DFT results

Calculations on a sheet of SnBiSbTe4 [R3m] (2 layers) with rev-vdW-DF2 (remark: doubtful) yield an ionization potential of 5.03 eV.
With DFT (PBE), we obtain for the (010) surface of SiGe [Pmm2, orthorhombic] (21.8 Å thick hydrogen-passivated film) a surface energy relative to the bulk and H2 molecules of 0.235 J/m².
Calculations on neutral V_Tl in YbTlSSe [R3m, rhombohedral] (pure-element reservoirs, 28-atom supercell) with DFT (r2SCAN) (remark: doubtful: it includes the strain energy of another functional's geometry) yield a formation energy of 1.50 eV.
With SevenNet-0 (machine-learned potential), we obtain for La2Pd4As3P [Amm2] a highest zone-centre vibration of the computed cell of 270.9 cm⁻¹ and an energy of mixing from LaPd2As2 and LaPd2P2 in the I4/mmm structure of -6.267 meV/atom.
With DFT (LDA), we obtain for the (100) surface of Sn2SSe [Pmn21] (4.1 Å film) an ionization potential of 5.03 eV.
With DFT (PBE), we obtain for FeCu [P4/mmm, tetragonal] (remark: without LO-TO splitting) a highest zone-center phonon frequency of 307 cm⁻¹.
Calculations on the (110) surface of NbP [I41md] (7.0 Å film) with DFT (LDA) yield a work function of 4.25 eV.
Calculations on CdZn4S4Te [R3m, rhombohedral] with PBE+D3(BJ) (remark: doubtful: the gap is so narrow that the bands may be inverted) yield a hole mass (harmonic mean over directions) of 0.272 m_e.
Calculations on the (001) surface of BiS2 [C2/m] (22.0 Å film) with TPSS yield an ionization potential of 4.87 eV.
Calculations on Sb_Ge (site 1 of 4) in PbSi4CGe4 [Imm2, orthorhombic] (12.5% Sb substitution) with DFT (PBE) yield a density of states within about 0.4 eV of the Fermi level of 0.196 states/eV per atom.
With DFT (LDA), we obtain for Hf4ZrS10 [C2/m, monoclinic] (remark: doubtful: it includes the strain energy of another functional's geometry) a formation energy of -1.81 eV per atom.
With PET-MAD-S 1.6 (machine-learned potential), we obtain for Hf6Al2CN [C2/m, monoclinic] a volume of 16.9 Å³ per atom.
With DFT (r2SCAN), we obtain for BiSi2NbO8 [I-4m2, tetragonal] a volume of 11.6 Å³ per atom.
Calculations on B2NP [P3m1, trigonal] with DFT (PBE) (remark: without LO-TO splitting) yield a highest zone-center phonon frequency of 954 cm⁻¹.
Calculations on ScZnAlO4 [Imma] with DFT (PBEsol) yield a hole mass (harmonic mean over directions) of 0.927 m_e.
With DFT (PBE), we obtain for Cu substituting for Li in LiC6 [P6/mmm] (under -3% of biaxial strain in the (0001) plane, 1 in 6) a density of states within about 0.4 eV of the Fermi level of 0.161 states/eV per atom.
With DFT (PBE), we obtain for calcium titanium trioxide [Imma, orthorhombic] a formation energy of -3.16 eV per atom. Experimentally, CaTiO3 (monoclinic) has a formation enthalpy of -1662 kJ/mol.
Calculations on neutral V_Sn in Ni4Al3Sn [Im-3m, cubic] (32-atom simulation cell) with DFT (r2SCAN) yield a mean outward shift of the defect site's first shell of neighbours of -0.068 Å and a largest shift of a host atom of 0.072 Å.
Calculations on NiMn [R-3m, rhombohedral] with RPBE (remark: doubtful) yield a density of states within about 0.2 eV of the Fermi level of 1.666 states/eV per atom and a mean Fermi velocity of 2.798 10⁵ m/s.
With WC, we obtain for the (11-20) surface of CdInAlO4 [R3m, rhombohedral] (6.7 Å thick film) a theoretical band gap of 1.19 eV.
Calculations on a sheet of LiNH2O3 [P21/c, monoclinic] (1-layer slab) with DFT (r2SCAN) yield a theoretical band gap of 2.91 eV.
With BLYP, we obtain for Pt_Ni in CoNiCuAl3 [C2, monoclinic] (site fraction 1/4) a density of states within about 0.4 eV of the Fermi level of 0.408 states/eV per atom.
With AM05, we obtain for Ni4Bi3AsP4 [P1, triclinic] a density of states within about 0.4 eV of the Fermi level of 0.417 states/eV per atom.
Calculations on TaNbC2 [P-6m2, hexagonal] with DFT (r2SCAN) yield a lattice constant a of 3.697 Å and a lattice constant c of 4.430 Å.